Relaxed structures from a DFT study of C on Al's site near the interface of amorphous Al2O3 on amorphous InGa3Zn2O8

They can include metastable forms and reference structures, such as a clean host or a free molecule. Learned potentials proposed many of the starting structures, and made any amorphous part.

A periodic cell (Al51CGa30In10O158Zn20, charge +1), relaxed in r2SCAN:
270
Lattice="11 0 0 0 11 0 0 0 25.3497" pbc="T T T"
Ga 8.367 3.913 0.231
O 7.87 9.386 0.235
O 0.29 9.91 0.281
In 2.514 3.902 0.428
Zn 7.568 0.342 0.725
Zn 3.611 0.703 0.696
O 5.611 7.185 0.734
Ga 9.588 9.101 0.937
Ga 5.539 5.222 0.956
Ga 3.431 7.336 1
O 5.779 3.191 1.202
O 3.682 5.466 1.161
O 8.947 5.468 1.175
O 1.513 7.731 1.208
In 10.985 6.193 1.283
O 8.982 2.831 1.612
O 2.985 2.31 1.695
Zn 10.927 2.88 1.695
O 3.295 10.122 1.727
O 0.367 0.998 1.755
Zn 1.448 9.718 1.901
O 6.264 0.36 2.18
O 8.988 10.566 2.152
O 9.864 7.813 2.343
O 0.778 4.464 2.358
Ga 6.027 2.104 2.624
O 6.006 5.497 2.793
Zn 8.305 6.436 2.772
O 3.928 7.834 2.764
O 7.242 8.021 3.073
Ga 10.304 0.398 3.153
Zn 8.669 3.729 3.252
Ga 5.617 7.28 3.283
Ga 3.856 9.889 3.445
Ga 2.808 2.035 3.478
In 7.282 10.026 3.47
O 0.386 9.851 3.61
O 7.287 2.475 3.916
O 4.64 2.55 3.878
Zn 4.75 4.586 3.892
O 0.931 6.722 3.883
Ga 10.715 8.096 3.969
O 2.863 0.363 4.133
Ga 1.268 4.814 4.11
O 10.032 1.847 4.301
O 8.712 5.274 4.312
Zn 2.783 7.15 4.284
O 5.414 9.825 4.415
O 1.761 2.96 4.633
O 3.104 5.239 4.687
O 2.948 8.921 5.016
O 8.608 10.7 4.967
O 5.183 7.247 5.121
Zn 1.612 10.363 5.136
Ga 8.31 1.558 5.179
Ga 5.435 2.486 5.592
O 5.883 4.278 5.622
O 10.065 8.05 5.658
Zn 10.691 2.921 5.905
O 0.514 4.719 5.854
Ga 4.614 8.859 5.943
O 6.653 1.23 6.151
In 7.797 5.021 6.211
Zn 4.785 5.886 6.351
O 8.745 2.904 6.466
In 2.39 3.869 6.619
Zn 10.747 6.358 6.591
In 9.117 9.59 6.71
O 4.008 2.429 6.782
O 0.648 10.327 6.751
O 4.512 10.463 6.987
O 7.078 9.194 7.216
Ga 6.292 10.835 7.322
O 0.881 2.511 7.532
O 9.17 5.818 7.491
O 1.339 7.061 7.491
O 6.305 6.061 7.608
O 3.677 5.106 7.731
O 4.219 8.053 7.732
Zn 1.493 0.708 7.755
Ga 0.905 8.769 7.793
O 8.855 0.259 8.095
In 7.984 2.202 8.396
Ga 4.427 1.878 8.481
O 10.157 8.889 8.482
Ga 3.857 9.773 8.647
O 6.101 1.103 8.723
Zn 2.907 6.727 8.674
In 6.179 7.843 8.743
O 3.1 0.711 8.931
Ga 5.417 4.846 8.852
O 7.083 4 8.96
O 2.083 9.393 9.03
Zn 8.777 5.083 9.201
Ga 0.324 2.768 9.411
O 9.54 3.202 9.456
O 1.716 4.032 9.622
O 4.552 3.286 9.659
O 5.399 9.632 9.709
O 0.222 0.859 9.776
Ga 9.559 10.93 9.807
O 4.842 6.304 9.927
O 7.812 7.417 9.945
Ga 9.569 7.891 9.883
Zn 1.822 10.941 10.345
O 10.076 6.202 10.389
Zn 6.269 0.171 10.577
O 8.173 0.952 10.622
O 2.104 6.924 10.639
Ga 3.1 3.404 10.733
O 9.834 9.452 11.007
In 0.807 5.331 11.064
O 0.117 3.26 11.491
O 2.489 1.89 11.572
In 9.056 2.629 11.637
Zn 7.845 6.411 11.623
O 2.784 9.885 11.558
Ga 4.399 6.388 11.712
Ga 2.16 8.258 11.925
O 5.253 0.988 12.034
O 8.192 4.557 12.013
O 3.339 4.769 11.985
O 6.061 6.861 12.388
Zn 3.514 0.359 12.545
Ga 0.926 1.853 12.636
Ga 9.818 9.041 12.833
O 10.185 1.263 12.937
O 3.486 7.455 12.983
O 8.473 7.793 12.99
O 0.553 8.122 12.966
Ga 6.079 1.914 13.324
O 0.401 5.375 13.341
O 5.696 3.741 13.431
Al 7.42 4.201 13.527
Ga 6.7 8.235 13.494
O 1.799 0.448 13.595
O 7.868 2.408 13.552
Zn 3.863 4.205 13.713
O 6.62 10.035 13.718
O 1.039 3.33 13.969
C 0.113 4.237 13.954
Al 0.599 6.94 14.278
O 9.793 9.982 14.415
O 9.997 4.131 14.511
Ga 9.576 0.878 14.651
O 7.487 5.524 14.713
Al 3.695 7.493 14.818
O 4.178 5.685 15.049
O 5.763 7.594 15.049
O 3.284 9.342 15.016
O 5.519 1.39 15.059
Al 1.948 10.57 15.102
O 2.035 6.687 15.178
Al 6.509 10.872 15.232
O 10.305 7.237 15.366
O 3.217 3.39 15.46
Al 5.868 5.771 15.592
Al 8.697 6.5 15.724
O 8.12 0.399 15.836
O 10.658 1.929 15.883
Al 2.568 5.124 15.944
Al 1.489 2.523 15.974
O 8.268 8.252 16.034
Al 9.983 8.973 15.969
O 0.689 9.699 16.05
O 2.34 0.978 16.088
Al 4.781 2.678 16.137
O 0.914 4.26 16.308
O 5.865 4.086 16.404
O 5.743 9.83 16.413
Al 9.969 3.566 16.475
Al 4.065 9.417 16.633
Al 6.598 8.245 16.675
O 9.058 5.131 16.809
O 8.226 2.834 16.892
O 4.039 7.688 16.903
O 6.795 6.367 17.074
Al 7.41 4.359 17.295
Al 8.071 1.19 17.454
O 4.396 1.955 17.657
O 2.763 5.337 17.664
O 2.968 10.194 17.659
Al 1.212 9.629 17.781
O 1.645 2.513 17.889
Al 2.783 1.01 17.977
O 10.264 9.1 18.084
Al 2.978 7.025 18.166
O 1.482 7.95 18.206
O 6.632 0.596 18.274
O 10.364 3.433 18.28
Al 1.299 4.356 18.29
O 6.895 8.531 18.398
O 9.461 0.789 18.472
O 0.982 0.191 18.633
Al 0.016 1.795 18.637
O 0.196 5.716 18.583
Al 7.333 6.829 18.876
Al 10.843 7.418 18.946
O 7.614 4.765 19.011
Al 9.551 5.04 19.003
O 9.076 6.853 19.031
Al 5.251 1.553 19.208
Al 6.473 10.058 19.365
Al 9.558 10.223 19.352
O 3.531 0.917 19.682
O 4.836 9.344 19.67
O 3.565 6.835 19.792
O 6.055 6.429 20.036
O 6.074 2.915 20.114
O 1.965 4.26 20.057
O 8.055 10.014 20.202
O 0.559 1.88 20.328
Al 1.074 0.128 20.525
Al 6.225 4.699 20.518
O 5.867 0.465 20.595
O 2.193 9.724 20.587
O 9.863 4.711 20.712
O 0.275 7.49 20.666
Al 5.018 7.823 20.66
Al 3.871 10.438 20.696
Al 3.03 5.503 20.805
O 10.518 10.319 20.796
Al 1.409 3.058 21.258
O 4.458 4.602 21.367
Al 6.672 1.821 21.485
Al 1.822 8.145 21.548
Al 0.14 5.833 21.566
O 6.366 8.533 21.633
O 1.906 6.264 21.926
O 3.694 8.228 21.897
Al 7.703 9.554 21.893
O 8.345 2.352 21.981
O 7.265 4.895 22.022
Al 8.941 4.215 22.169
O 1.122 0.356 22.311
O 2.78 2.447 22.251
O 0.533 4.018 22.412
O 4.029 10.94 22.48
Al 10.712 10.164 22.624
Al 4.218 3.405 22.662
O 9.185 9.055 22.739
O 7.199 0.096 22.844
O 5.712 2.471 22.835
O 9.875 6.047 22.794
O 0.897 8.802 23.047
Al 2.591 0.828 23.059
Al 6.65 5.779 23.448
O 5.069 6.382 23.422
Al 8.532 1.353 23.469
Al 4.295 7.912 23.498
Al 5.475 10.805 23.543
Al 9.323 7.477 23.58
O 10.036 0.482 23.883
O 9.327 3.781 23.948
Al 0.092 3.999 24.085
O 7.652 7.113 24.066
O 5.465 9.144 24.159
O 4.106 3.5 24.422
O 2.959 8.017 24.645
O 2.174 0.582 24.716
Al 5.766 2.609 24.766
O 6.697 4.579 24.823
Al 1.129 8.385 24.798
O 5.175 0.881 24.901
O 7.588 1.922 24.866
O 0.969 5.191 25.025
O 10.338 7.712 25.019
O 0.565 2.618 25.087
Al 6.659 8.205 25.093
Al 0.459 0.769 25.235

A periodic cell (Al51CGa30In10O158Zn20, charge +1), relaxed in r2SCAN:
270
Lattice="11 0 0 0 11 0 0 0 25.3497" pbc="T T T"
Ga 8.352 3.902 0.229
O 7.854 9.376 0.24
O 0.278 9.908 0.288
In 2.509 3.904 0.415
Zn 7.535 0.326 0.71
Zn 3.599 0.691 0.681
O 5.614 7.192 0.756
Ga 9.575 9.094 0.937
Ga 5.536 5.229 0.955
Ga 3.422 7.334 1.002
O 5.782 3.189 1.206
O 3.678 5.465 1.16
O 8.925 5.462 1.172
In 10.959 6.193 1.25
O 1.502 7.723 1.203
O 8.961 2.824 1.621
O 2.98 2.306 1.679
Zn 10.909 2.883 1.68
O 3.28 10.128 1.742
O 0.356 1.003 1.754
Zn 1.438 9.696 1.901
O 6.258 0.351 2.191
O 8.972 10.555 2.153
O 0.749 4.476 2.342
O 9.854 7.799 2.346
Ga 6.026 2.097 2.624
O 6.002 5.498 2.799
Zn 8.292 6.411 2.782
O 3.916 7.833 2.772
Ga 10.291 0.391 3.14
O 7.246 8 3.135
Zn 8.658 3.696 3.27
Ga 5.606 7.28 3.295
Ga 2.8 2.021 3.455
Ga 3.845 9.887 3.458
In 7.276 10.017 3.48
O 0.366 9.84 3.605
O 4.631 2.546 3.872
Zn 4.757 4.577 3.895
O 0.944 6.734 3.903
O 7.262 2.452 3.958
Ga 10.699 8.082 3.977
O 2.853 0.363 4.15
Ga 1.245 4.831 4.082
O 10.004 1.84 4.291
O 8.712 5.242 4.327
Zn 2.799 7.145 4.314
O 5.404 9.811 4.427
O 1.731 2.953 4.588
O 3.096 5.21 4.681
O 2.935 8.924 5.039
O 8.612 10.68 4.976
O 5.128 7.234 5.136
Zn 1.583 10.35 5.123
Ga 8.31 1.531 5.218
Ga 5.471 2.465 5.567
O 5.893 4.269 5.629
O 10.056 8.024 5.674
Zn 10.715 2.914 5.836
O 0.521 4.713 5.84
Ga 4.599 8.863 5.965
O 6.655 1.198 6.167
In 7.815 4.983 6.235
Zn 4.811 5.869 6.387
O 8.776 2.865 6.516
In 2.447 3.874 6.509
Zn 10.749 6.336 6.615
In 9.113 9.583 6.721
O 0.6 10.318 6.732
O 4.03 2.423 6.753
O 4.51 10.458 7.019
O 7.079 9.184 7.252
Ga 6.292 10.828 7.37
O 0.95 2.474 7.456
O 9.204 5.721 7.525
O 1.329 7.057 7.525
O 6.316 6.024 7.638
Zn 1.57 0.63 7.723
O 3.653 5.085 7.742
O 4.218 8.049 7.766
Ga 0.872 8.764 7.795
O 8.855 0.265 8.116
Ga 4.429 1.907 8.468
In 8.012 2.205 8.475
O 10.129 8.88 8.502
O 6.097 1.133 8.739
Zn 2.913 6.719 8.679
Ga 3.855 9.768 8.685
In 6.179 7.823 8.773
O 3.113 0.747 8.944
Ga 5.424 4.827 8.905
O 7.102 3.985 9.041
O 2.047 9.483 8.977
Ga 0.322 2.719 9.197
Zn 8.762 5.13 9.286
O 9.621 3.213 9.62
O 4.472 3.296 9.672
O 5.425 9.648 9.708
O 0.211 0.888 9.772
Ga 9.568 10.922 9.824
O 1.523 3.933 9.907
O 4.85 6.298 9.931
O 7.816 7.301 9.941
Ga 9.543 7.896 9.927
Zn 1.843 0.022 10.375
O 10.114 6.233 10.411
Zn 6.257 0.2 10.59
O 8.166 0.963 10.613
O 2.208 6.932 10.684
Ga 3.057 3.348 10.819
O 9.817 9.454 11.025
In 0.811 5.452 11.222
O 2.87 9.855 11.45
O 2.381 1.817 11.602
In 9.053 2.596 11.683
Ga 4.34 6.416 11.707
Zn 7.765 6.363 11.692
O 5.247 1.038 12.043
O 8.099 4.492 12.023
O 3.403 4.729 12.012
Ga 2.165 8.298 11.976
O 10.843 3.701 12.227
O 6.004 6.945 12.361
Zn 3.592 0.238 12.567
O 10.24 1.167 12.84
Ga 1.011 1.647 12.865
Ga 9.826 9.027 12.863
O 3.465 7.471 13.024
O 8.442 7.814 12.975
O 0.555 8.09 12.979
Ga 6.107 1.892 13.376
O 0.616 5.358 13.436
Ga 6.677 8.271 13.498
O 1.881 0.187 13.585
O 7.951 2.266 13.621
O 5.835 3.714 13.555
C 0.038 4.059 13.568
Al 7.612 4.136 13.657
Zn 3.984 4.212 13.736
O 6.563 10.072 13.734
O 1.082 3.142 14.008
Al 0.639 6.892 14.333
O 9.938 4.063 14.357
O 9.77 10.021 14.405
Ga 9.483 0.944 14.6
O 7.517 5.553 14.727
Al 3.721 7.512 14.853
O 4.199 5.712 15.043
O 5.508 1.386 15.093
O 5.78 7.613 15.063
O 3.354 9.333 15.074
Al 2.003 10.521 15.193
O 2.069 6.77 15.276
Al 6.49 10.871 15.276
O 10.304 7.274 15.35
O 3.248 3.429 15.457
Al 5.889 5.786 15.594
Al 8.712 6.536 15.735
O 10.61 1.931 15.845
O 8.101 0.386 15.855
Al 1.456 2.574 15.864
Al 2.563 5.14 15.923
Al 9.979 9.009 15.948
O 2.317 1.029 16.033
O 8.274 8.285 16.044
Al 4.786 2.714 16.145
O 0.686 9.691 16.065
O 0.894 4.299 16.259
Al 10.003 3.631 16.351
O 5.868 4.119 16.428
O 5.759 9.833 16.47
Al 6.612 8.248 16.701
Al 4.094 9.403 16.71
O 8.216 2.86 16.834
O 9.073 5.159 16.799
O 4.094 7.682 16.972
O 6.817 6.388 17.081
Al 7.43 4.377 17.289
Al 8.07 1.228 17.44
O 2.933 10.239 17.611
O 4.384 1.979 17.652
O 2.758 5.328 17.651
O 1.623 2.537 17.845
Al 1.188 9.636 17.799
Al 2.757 1.058 17.94
O 10.268 9.117 18.109
O 10.356 3.461 18.223
Al 2.97 7.008 18.166
O 1.493 7.966 18.225
O 6.631 0.633 18.283
Al 1.286 4.36 18.259
O 6.911 8.539 18.425
O 9.449 0.817 18.467
O 0.967 0.214 18.62
Al 0.002 1.825 18.594
O 0.209 5.734 18.585
Al 7.342 6.832 18.885
Al 10.841 7.433 18.95
O 7.617 4.771 19.009
Al 9.565 5.04 18.975
O 9.084 6.855 19.03
Al 5.235 1.572 19.197
Al 9.548 10.253 19.348
Al 6.469 10.078 19.359
O 4.819 9.361 19.642
O 3.508 0.939 19.661
O 3.561 6.833 19.793
O 1.962 4.264 20.046
O 6.054 6.437 20.039
O 6.063 2.923 20.117
O 8.045 10.056 20.207
O 0.541 1.901 20.3
Al 1.062 0.153 20.506
Al 6.224 4.707 20.511
O 5.831 0.473 20.595
Al 5.004 7.835 20.637
O 2.188 9.747 20.583
O 9.861 4.715 20.696
O 0.267 7.505 20.672
Al 3.868 10.47 20.676
Al 3.022 5.502 20.803
O 10.512 10.334 20.791
Al 1.397 3.065 21.239
O 4.455 4.613 21.376
Al 6.66 1.825 21.478
Al 0.132 5.839 21.55
Al 1.816 8.156 21.537
O 6.347 8.557 21.617
O 1.896 6.266 21.922
O 3.685 8.228 21.889
Al 7.694 9.565 21.884
O 8.335 2.354 21.978
O 7.261 4.896 22.02
O 2.769 2.456 22.244
Al 8.941 4.219 22.155
O 1.103 0.381 22.298
O 0.516 4.013 22.403
O 4.014 10.947 22.477
Al 10.706 10.174 22.609
Al 4.21 3.405 22.656
O 9.176 9.06 22.73
O 7.188 0.101 22.843
O 5.703 2.468 22.837
O 9.868 6.046 22.785
Al 2.575 0.834 23.048
O 0.894 8.818 23.044
Al 6.643 5.776 23.443
Al 8.523 1.357 23.464
O 5.066 6.392 23.451
Al 4.283 7.918 23.49
Al 5.463 10.808 23.532
Al 9.315 7.48 23.564
O 10.026 0.482 23.885
O 9.316 3.783 23.947
Al 0.082 3.993 24.073
O 7.646 7.112 24.057
O 5.455 9.148 24.155
O 4.099 3.495 24.42
O 2.954 8.025 24.648
O 2.16 0.576 24.707
Al 5.758 2.608 24.763
O 6.684 4.578 24.822
Al 1.123 8.392 24.79
O 5.176 0.874 24.906
O 7.582 1.922 24.868
O 0.962 5.186 25.011
O 10.326 7.714 25.01
O 0.554 2.616 25.084
Al 6.645 8.198 25.081
Al 0.447 0.766 25.23

A periodic cell (Al51CGa30In10O158Zn20, charge +1), relaxed in HSE06:
270
Lattice="11 0 0 0 11 0 0 0 25.3497" pbc="T T T"
Ga 8.365 3.936 0.227
O 7.865 9.362 0.231
O 0.285 9.902 0.28
In 2.539 3.896 0.381
Zn 7.519 0.302 0.694
Zn 3.6 0.694 0.676
O 5.613 7.184 0.701
Ga 5.547 5.238 0.942
Ga 9.584 9.088 0.931
Ga 3.438 7.323 0.984
O 3.689 5.457 1.125
O 5.799 3.192 1.196
O 8.928 5.492 1.156
In 10.96 6.194 1.238
O 1.512 7.71 1.184
O 8.976 2.862 1.608
O 0.346 1.009 1.728
O 2.974 2.323 1.672
Zn 10.928 2.896 1.651
O 3.278 10.147 1.76
Zn 1.444 9.68 1.886
O 8.974 10.543 2.148
O 6.274 0.364 2.196
O 9.867 7.8 2.339
O 0.701 4.503 2.368
Ga 6.042 2.108 2.617
O 3.928 7.829 2.745
O 5.987 5.52 2.783
Zn 8.296 6.425 2.779
Ga 10.29 0.398 3.11
O 7.236 8.012 3.114
Zn 8.665 3.695 3.274
Ga 5.604 7.295 3.309
Ga 2.812 2.042 3.451
Ga 3.845 9.92 3.467
In 7.278 10.018 3.466
O 0.363 9.849 3.584
O 4.644 2.559 3.86
Zn 4.755 4.587 3.883
O 0.95 6.761 3.93
O 7.266 2.458 3.957
Ga 10.699 8.097 3.971
Ga 1.247 4.856 4.085
O 2.858 0.392 4.154
O 9.996 1.823 4.283
O 8.687 5.249 4.323
Zn 2.811 7.165 4.291
O 5.411 9.804 4.405
O 1.744 2.978 4.576
O 3.099 5.226 4.675
O 2.946 8.95 5.015
O 8.571 10.684 4.977
O 5.11 7.249 5.137
Zn 1.576 10.361 5.099
Ga 8.301 1.531 5.216
Ga 5.472 2.482 5.561
O 5.897 4.285 5.617
O 10.014 8.033 5.65
Zn 10.715 2.909 5.819
O 0.519 4.714 5.834
Ga 4.604 8.886 5.956
O 6.648 1.224 6.179
In 7.802 4.982 6.221
Zn 4.803 5.867 6.381
O 8.774 2.864 6.507
In 2.432 3.875 6.503
Zn 10.719 6.341 6.586
O 4.04 2.47 6.748
In 9.073 9.581 6.701
O 0.547 10.325 6.678
O 4.524 10.472 7
O 7.054 9.188 7.234
O 0.929 2.47 7.439
Ga 6.297 10.844 7.385
O 9.177 5.713 7.504
O 1.271 7.087 7.52
Zn 1.511 0.603 7.745
O 3.615 5.108 7.733
O 6.282 6.042 7.65
O 4.195 8.08 7.764
Ga 0.825 8.794 7.762
O 8.775 0.264 8.114
Ga 4.425 1.934 8.455
In 7.986 2.22 8.452
O 10.091 8.913 8.484
Zn 2.893 6.769 8.616
O 6.086 1.158 8.74
Ga 3.838 9.815 8.664
In 6.143 7.842 8.762
O 3.119 0.773 8.909
Ga 5.394 4.849 8.915
O 2.011 9.579 8.879
O 7.068 3.987 8.992
Ga 0.263 2.699 9.165
Zn 8.726 5.128 9.264
O 9.576 3.2 9.634
O 0.174 0.869 9.691
O 4.434 3.316 9.666
O 5.422 9.676 9.663
Ga 9.528 10.936 9.806
O 1.473 3.897 9.875
O 7.785 7.355 9.924
Ga 9.511 7.925 9.9
O 4.853 6.295 9.974
Zn 1.849 0.087 10.361
O 10.076 6.26 10.379
Zn 6.243 0.211 10.588
O 8.159 0.966 10.641
O 2.143 7.037 10.581
Ga 3.01 3.327 10.803
In 0.853 5.521 11.022
O 9.776 9.471 11.015
O 2.889 9.843 11.354
O 2.312 1.773 11.525
In 8.966 2.622 11.715
Zn 7.739 6.438 11.663
Ga 4.356 6.35 11.758
Ga 2.165 8.325 11.934
O 7.95 4.537 11.953
O 3.27 4.754 11.968
O 5.204 0.983 12.056
O 10.705 3.924 12.179
O 5.991 6.941 12.408
Zn 3.57 0.156 12.557
O 10.27 1.342 12.914
Ga 9.812 9.053 12.853
Ga 1.103 1.653 12.979
O 3.425 7.453 12.99
O 8.436 7.832 12.989
O 0.577 8.223 12.985
C 10.652 4.559 13.3
O 0.445 5.605 13.271
Ga 5.987 1.896 13.387
O 7.785 2.408 13.532
O 5.531 3.696 13.5
Al 7.259 4.2 13.512
Ga 6.668 8.266 13.544
O 1.871 0.065 13.565
Zn 3.551 3.958 13.751
O 6.565 10.062 13.767
O 1.729 2.985 13.998
O 9.898 4.299 14.239
Al 0.646 7.039 14.33
O 9.775 10.042 14.406
Ga 9.563 0.94 14.642
O 7.417 5.538 14.674
Al 3.71 7.475 14.819
O 4.15 5.688 15.03
O 5.52 1.386 15.13
O 5.736 7.6 15.079
O 3.355 9.285 15.085
Al 2.016 10.489 15.206
O 2.046 6.761 15.262
O 10.271 7.295 15.318
Al 6.511 10.876 15.299
Al 5.827 5.761 15.61
O 10.654 2.036 15.74
Al 8.67 6.516 15.664
O 8.129 0.427 15.845
Al 1.592 2.597 15.806
O 3.312 3.471 15.753
Al 2.579 5.163 15.987
O 8.244 8.273 16.012
Al 9.955 9.001 15.953
O 2.331 0.99 16.054
O 0.678 9.667 16.063
Al 4.835 2.707 16.222
O 0.902 4.288 16.249
Al 10.072 3.64 16.442
O 5.918 4.102 16.439
O 5.767 9.823 16.478
O 9.084 5.153 16.724
Al 6.593 8.223 16.709
Al 4.104 9.371 16.711
O 8.279 2.856 16.892
O 4.117 7.664 17.025
O 6.83 6.37 17.064
Al 7.478 4.379 17.268
Al 8.098 1.226 17.462
O 2.936 10.203 17.609
O 4.43 1.913 17.695
O 2.728 5.367 17.709
Al 1.19 9.622 17.797
Al 2.78 1.032 17.947
O 1.644 2.521 17.872
O 10.264 9.103 18.099
Al 2.979 7.031 18.215
O 6.676 0.602 18.298
O 10.394 3.46 18.266
Al 1.296 4.348 18.283
O 1.489 7.962 18.25
O 6.92 8.508 18.428
O 9.499 0.811 18.452
O 0.984 0.191 18.632
Al 0.054 1.816 18.618
O 0.2 5.718 18.593
Al 7.355 6.804 18.88
O 7.653 4.769 18.994
Al 9.573 5.038 19.029
Al 10.847 7.417 18.964
O 9.093 6.843 19.053
Al 5.262 1.525 19.228
Al 9.58 10.252 19.342
Al 6.496 10.046 19.371
O 4.84 9.345 19.647
O 3.525 0.891 19.684
O 3.578 6.832 19.833
O 6.069 6.409 20.037
O 6.09 2.904 20.125
O 1.966 4.266 20.072
O 8.081 10.042 20.197
O 0.57 1.882 20.321
Al 1.088 0.132 20.511
Al 6.231 4.685 20.519
O 5.879 0.454 20.607
Al 5.034 7.821 20.645
O 2.188 9.714 20.586
O 9.878 4.697 20.73
O 0.288 7.471 20.683
Al 3.865 10.415 20.691
Al 3.039 5.492 20.823
O 10.533 10.323 20.79
Al 1.418 3.054 21.252
O 4.469 4.583 21.375
Al 6.693 1.81 21.482
Al 1.831 8.138 21.544
Al 0.163 5.818 21.574
O 6.386 8.553 21.589
O 1.925 6.264 21.946
O 3.709 8.258 21.888
Al 7.722 9.563 21.874
O 8.357 2.349 21.988
O 7.272 4.883 22.022
Al 8.947 4.209 22.173
O 1.125 0.356 22.299
O 2.785 2.439 22.25
O 0.553 4.014 22.414
O 4.031 10.942 22.474
Al 4.236 3.372 22.648
Al 10.725 10.162 22.607
O 9.196 9.054 22.725
O 7.217 0.093 22.839
O 5.724 2.439 22.836
O 9.896 6.034 22.803
Al 2.591 0.818 23.045
O 0.904 8.803 23.044
Al 6.651 5.779 23.433
O 5.083 6.408 23.398
Al 8.541 1.35 23.468
Al 4.3 7.931 23.486
Al 5.485 10.818 23.516
Al 9.335 7.476 23.558
O 10.044 0.476 23.875
O 9.331 3.776 23.952
O 7.662 7.111 24.034
Al 0.094 3.99 24.074
O 5.479 9.155 24.133
O 4.125 3.481 24.405
O 2.971 8.031 24.644
O 2.17 0.57 24.7
Al 5.781 2.594 24.761
O 6.697 4.587 24.815
Al 1.133 8.388 24.787
O 5.19 0.864 24.904
O 7.593 1.906 24.864
O 0.975 5.163 25.029
O 10.338 7.714 25.005
O 0.574 2.609 25.067
Al 6.66 8.194 25.054
Al 0.456 0.761 25.216
